Simulation summary

[scalar-relativistic ωB97M-V] isolated K⁰–Lu⁰ atom pair, lowest electronic state found, relative to the separate atoms (remark: not checked against measurements): interaction energy at a separation of 0.7 Å = 575.2 eV, interaction energy at a separation of 0.8 Å = 351.3 eV, interaction energy at a separation of 0.9 Å = 219.7 eV, interaction energy at a separation of 1 Å = 142.9 eV, interaction energy at a separation of 1.1 Å = 94.77 eV, interaction energy at a separation of 1.2 Å = 64.54 eV
[a collision-limit estimate on CCSD(T)//PBE0-D3(BJ) with Lindemann falloff] gas-phase reaction SiH2I2 → SiH2I + I (remark: not checked against measurements): decadic logarithm of the maximum rate coefficient in s⁻¹ at 300 °C in 100 Pa of N2 = -12.9
[r2SCAN with semicore states] indium gallium oxide (amorphous, 1 In per 1 Ga), Ga atom (bonded to 4 O at 1.80 to 1.89 Å), defect-free, quenched sample 3 (remark: such values missed their lab check; a learned potential made the glass): ⁷¹Ga quadrupole coupling constant (C_Q) = -19.3 MHz
[ωB97M-V//PBE0-D3(BJ)] gas-phase reaction SbH2(NEtMe) → SbH2(NHMe) + C2H4 (remark: not checked against measurements): ΔH(298 K) of reaction = 76.2 kJ/mol, reaction free energy at 298 K and 1 bar = 28 kJ/mol, reaction free energy at 500 K and 1 bar = -6 kJ/mol, reaction free energy at 700 K and 1 bar = -39 kJ/mol
[PBEsol on r2SCAN geometries] interstitially incorporated Ru in amorphous Si4O5N2, mean over cells' lowest sites (remark: not checked against measurements; a learned potential made the glass; this method may prefer other sites): (2+/1+) CTL above the VBM = 0.35 eV
[hybrid DFT (HSE06)] substitutional N on the O site in amorphous In-Ga-O (In:Ga = 2:1), at an O site originally bonded to Ga at 1.92 Å, Ga at 1.94 Å, In at 2.06 Å (remark: a learned potential made the glass; not checked against measurements, and a related check on crystals missed; a single hole may be bound too weakly; one site in one model): (1+/0) CTL below the CBM = -0.18 eV, (0/1-) CTL below the CBM = 0.20 eV, (1+/0) CTL above the VBM = 2.56 eV, (0/1-) CTL above the VBM = 2.19 eV
[ωB97M-V//ωB97X-D3(BJ)] gas-phase dissociation IrMeF2⁺ → IrF2⁺ + CH3 (remark: not checked against measurements): dissociation energy D_0 = 3.20 eV
[B2GP-PLYP-D3(BJ)//ωB97X-D3(BJ)] gas-phase dissociative attachment (e + NbF5(NH3) → NH3 + NbF5⁻) (remark: not checked against measurements): thermochemical reaction threshold ΔE(0 K) = -0.64 eV
[PBE0-D3(BJ)//ωB97X-D3(BJ)] gas-phase ion-pair formation e⁻ + WEtCl5 → WCl5⁻ + C2H5⁺ + e⁻ (remark: not checked against measurements): thermochemical reaction threshold ΔE(0 K) = 5.77 eV
[r2SCAN on HSE06 geometries] monoclinic HfO2 (space group P2_1/c, No. 14), O-O pair (O_{i}–O_{i}), charge +1, spin 1/2, about C1 symmetry, nucleus: Hf with 8 O at 2.04 to 2.82 Å, 2.82 Å from the atom with the most spin (remark: the isotropic part lacks core polarization): ¹⁷⁷Hf isotropic hyperfine parameter a_iso = 6.09 MHz, dipolar ¹⁷⁷Hf hyperfine coupling constant T (A∥ = a_iso + 2T) = 2.27 MHz
[transition-state theory on RPBE//r2SCAN+rVV10] Si(111):H with one H per top Si, etch step (*Si)SiH2Cl + H2O(g) → *SiH + SiH2Cl(OH)(g) (H2O breaking the last Si-Si back bond), 1.15 nm² cell (remark: r2SCAN+rVV10 missed its lab check on barriers): lg(r/s⁻¹) per free surface site at 25 °C, starting from the gas at a pressure of 1 Torr = -20.7, lg(r/s⁻¹) per free surface site at 250 °C, starting from the gas at a pressure of 1 Torr = -10.8, lg(r/s⁻¹) per free surface site at 600 °C, starting from the gas at a pressure of 1 Torr = -5.5
[r2SCAN+rVV10//rev-vdW-DF2] Co–Cl bond cleavage in adsorbed CoCl on Co(0001), leaving Co* and Cl* (remark: the same calculation in rev-vdW-DF2 missed its lab check; the saddle has no imaginary mode on a rigid slab): E_a from the adsorbed reactant = 0.06 eV
[DFT (r2SCAN)] indium zinc oxide (amorphous, 2 In per 1 Zn), In atom (bonded to 4 O; 2.19 Å from the defect) at an O vacancy (charge +2; the missing O was bonded to 3 In; nearest metals In at 2.2 Å, In at 2.2 Å, In at 2.8 Å, In at 3.3 Å and In at 3.6 Å) (remark: such values missed their lab check, which had only other elements; a learned potential made the glass; includes a lasting rearrangement of the glass): C_Q(¹¹⁵In) = 362 MHz, asymmetry parameter of the nuclear quadrupole interaction = 0.61
[transition-state theory on ωB97M-V//r2SCAN+rVV10] amorphous WO3 with 4.1 OH per nm² (a model of tungsten's native oxide), MoO2Cl2 adsorbed on a full inhibitor layer of acetic acid (bound by AcOH + OH* → C2H3O2* + H2O; 3.4 per nm²), less one molecule per cell,, 1.46 nm² cell (remark: not checked against measurements; one patch of a glass that a learned potential made; with estimated vibrations): Arrhenius E_des for intact molecular desorption at 400 °C = 0.80 eV, log10[k_des,mol (s⁻¹)] at 250 °C = 9.7, log10[k_des,mol (s⁻¹)] at 400 °C = 11.4, log10[k_des,mol (s⁻¹)] at 550 °C = 12.5
[LAK ΔSCF on r2SCAN geometries] amorphous InGaZnO4, Zn atom (with a share of the trapped electrons; neighbours O at 1.99, 1.99 and 2.19 Å; nearest metal In at 2.55 Å; 1.61 Å from the defect) at an O vacancy holding one H (charge -1; as H on metal; the missing O was bonded to 3 In and 1 Zn; nearest metals Zn at 1.6 Å, In at 1.9 Å, In at 2.4 Å, In at 2.4 Å and Ga at 3.5 Å) (remark: not checked against measurements; a learned potential made the glass; metals trap two of the electrons, and in HSE06 such forms are almost never as stable as charge +1; without the cell's charged background, about 0.2 eV higher per unit of positive charge): Zn 2p core-level shift (CLS) from the mean Zn binding energy in the pristine film = 0.32 eV
[LDA on r2SCAN+rVV10 geometries] t-Hf0.5Zr0.5O2 (100) slab in vacuum (P42/nmc, 8 cation layers), indexed on a 3.6 × 3.6 × 5.2 Å cell, Hf and Zr in alternate planes, with 3 × (O replaced by NH) on each face per 37 Å² cell (remark: not checked against measurements; it may have no barrier to the lower form; rough, as the bare film leaves this phase; only metastable): reaction energy relative to the bare film per O replaced by NH, with NH3 consumed and H2O released (negative if favorable) = 1.056 eV
[PBE0-D3(BJ)//ωB97X-D3(BJ)] the gas-phase dissociative ionization e⁻ + MoMeF5 → MoF5 + CH3⁺ + 2 e⁻ (remark: not checked against measurements): thermochemical reaction threshold ΔE(0 K) = 11.02 eV
[transition-state theory on optB88-vdW//r2SCAN+rVV10] clean Ta(110) surface, reaction aniline → NHPh* + H* (by N-H scission), 1.23 nm² cell, gas at 10 Pa (remark: r2SCAN+rVV10 missed its lab check on sticking probabilities; with estimated vibrations): base-10 logarithm of the per-site net rate in s⁻¹ at 150 °C, assuming no competing reactions = 4.4, base-10 logarithm of the per-site net rate in s⁻¹ at 250 °C, assuming no competing reactions = 4.4, base-10 logarithm of the per-site net rate in s⁻¹ at 350 °C, assuming no competing reactions = 4.3, base-10 logarithm of the per-site net rate in s⁻¹ at 450 °C, assuming no competing reactions = 4.3
[transition-state theory on optB88-vdW//r2SCAN+rVV10] pristine (100) surface of TiN, reaction [C2H3O2]* + Mo(cht)(CO)3 → [C2H3O2]Mo(cht)(CO)2* + CO (Mo(cht)(CO)3 = tricarbonyl(cycloheptatriene)molybdenum) at a full inhibitor layer of acetic acid (bound by AcOH → C2H3O2* + ½ H2; 5.6 per nm²), 1.78 nm² cell, gas at 10 Pa (remark: not checked against measurements; from a constrained structure, not a true saddle; the final products' energy is unknown; with estimated vibrations): base-10 logarithm of the per-site net rate in s⁻¹ at 150 °C, assuming no competing reactions = -48.6, base-10 logarithm of the per-site net rate in s⁻¹ at 250 °C, assuming no competing reactions = -39.9, base-10 logarithm of the per-site net rate in s⁻¹ at 350 °C, assuming no competing reactions = -34.0
[DFT-PBEsol] Ti-site-substituted CaTiO3 in the perovskite structure (3 Zr per 8 f.u.), one quasi-random cell, stress-free, space group P1, pseudocubic axes a ≤ b ≤ c (remark: not checked against measurements; includes local shifts around the defects): mean Ti polar displacement ⟨u_a⟩ = 0.065 Å, mean Ti polar displacement ⟨u_b⟩ = 0.021 Å, c component of the average Ti polar displacement = 0.042 Å
[ωB97M-V/C-PCM//B3LYP-D4] Si–O bond cleavage in SiH2(OH)–OSiH3 (hydrogen silsesquioxane cluster model) by F⁻ in aqueous solution, 3 further explicit waters, etchant at 1 mol/L, associative path (remark: this method missed its lab check; no saddle was found, so a constrained structure stands in for it): ΔG of TS2 vs. separated reactants (Si–O cleavage, 25 °C) = 56.8 kJ/mol
[LDA on r2SCAN+rVV10 geometries] anatase TiO2 (112) (bulk I41/amd, free-standing slab, 6 cation layers), with 4 H2O taken up on each face per 29 Å² cell (remark: not checked against measurements; some molecules are loosely bound and turn easily; sensitive to the arrangement of H): absolute electrostatic potential energy difference between the vacuum regions on either side of the slab = 0.00 eV
[DFT (LDA)] Al0.67Sc0.33N in the zinc blende structure with titanium occupying 2.08% of the cation sites and carbon 2.08% of the anion sites, stress-free, one quasi-random Al31Sc16TiCN47 cell (remark: the same calculation in HSE06 missed its lab check): computed electronic band gap (counting any defect levels) = 2.24 eV
[r2SCAN+SOC + Boltzmann transport with a constant mean free path] pyrite-type RhTe2, r2SCAN structure (remark: not checked against measurements): transverse orbital magnetoresistance ratio averaged over three axes for field times mean free path of 100 T nm = 2.3 %, transverse orbital magnetoresistance ratio averaged over three axes for field times mean free path of 1000 T nm = 54 %, three-axis-averaged longitudinal orbital magnetoresistance at Bλ = 100 T·nm = 0.68 %, three-axis-averaged longitudinal orbital magnetoresistance at Bλ = 1000 T·nm = 16 %
[r2SCAN-D4//ωB97X-D3(BJ)] the gas-phase dissociative ionization e⁻ + SbO(OH)2 → Sb(OH)2 + O⁺ + 2 e⁻ (remark: not checked against measurements): thermochemical reaction threshold ΔE(0 K) = 17.11 eV
[DD-PBE0] nitrogen substituting for oxygen in amorphous indium gallium zinc oxide (In:Ga:Zn = 2:1:1), at an O site originally bonded to Zn at 1.99 Å, Zn at 2.02 Å, In at 2.15 Å, In at 2.17 Å, Fermi level at the conduction band minimum, against ½N2 and ½O2 (remark: a learned potential made the glass; not checked against measurements, and a related check on crystals missed; a single hole may be bound too weakly; one site in one model): energy required to form the defect in charge state 0 = 4.96 eV
[DFT (LDA)] Ba-substituted polar orthorhombic HfO2 with Ba on 3.12% of cation sites and 1.56% of the O sites vacant to compensate it, (001) film at +3% biaxial strain, one quasi-random Hf31BaO63 cell, single domain, axis 1 the long one and 3 along the polarization as counted from fluorite (remark: not checked against measurements): effective thin-film piezoelectric coefficient d33,f (substrate-clamped, along the surface normal) = -7.66 pm/V
[scalar-relativistic Hartree-Fock] isolated He⁰–B⁰ atom pair, lowest electronic state found, classical scattering by the repulsive part of the potential, by centre-of-mass energy (remark: not checked against measurements): cross section for momentum transfer at an energy of 100 eV = 0.568 Å², cross section for momentum transfer at an energy of 300 eV = 0.223 Å², cross section for momentum transfer at an energy of 1000 eV = 0.0550 Å²
[transition-state theory on HSE06-D3(BJ)//r2SCAN+rVV10] clean Si(001)-2×1, with one Sn atom in the nearest like top site that isn't bonded to the site, reaction Si2H6(g) → Si2H5* + H* (dissociative adsorption) at the two atoms of one dimer (bare Si and bare Si), 2.36 nm² cell (remark: r2SCAN+rVV10 missed its lab check on barriers): log rate (base 10, s⁻¹ per free site) with the gas at 1 Torr as the initial state, at 600 °C = 4.1, log rate (base 10, s⁻¹ per free site) with the gas at 1 Torr as the initial state, at 800 °C = 3.6, log rate (base 10, s⁻¹ per free site) with the gas at 1 Torr as the initial state, at 1000 °C = 3.3, log10 of the surface reaction rate constant in s⁻¹, starting from the adsorbed state, at 400 °C = 9.8, log10 of the surface reaction rate constant in s⁻¹, starting from the adsorbed state, at 600 °C = 10.2, log10 of the surface reaction rate constant in s⁻¹, starting from the adsorbed state, at 800 °C = 10.4
[DFT (LDA)] Ce-doped polar orthorhombic ZrO2 (Pca2₁) with Ce on 6.25% of cation sites, (001) film at +3% biaxial strain, one quasi-random Zr30Ce2O64 cell (remark: not checked against measurements): lattice constant a = 5.386 Å, unit-cell parameter b = 5.195 Å, c = 4.960 Å
[DFT (r2SCAN)] substitutional Cl on the O site in amorphous In-Zn-O (In:Zn = 5:1), charge -1, as a chloride ion, with two electrons trapped near it, with Cl bonded to In at 2.55 Å, In at 2.57 Å, In at 2.92 Å (remark: a learned potential made the glass; in a larger cell the conduction band may take its electrons): highest harmonic wavenumber of the defect with the host atoms frozen = 284 cm⁻¹, QTAIM charge of that Cl atom = -0.68 e
[RPBE-D3//r2SCAN+rVV10] N2 adsorbed on an amorphous Si3N4 surface carrying 4.3 NH2 and 4.3 NH groups per nm², coverage 0.86 per nm², intact (remark: not checked against measurements; one small patch, and a learned potential made the glass; the surface is metastable, as it has a lower form): adsorption energy (negative if bound) = -0.19 eV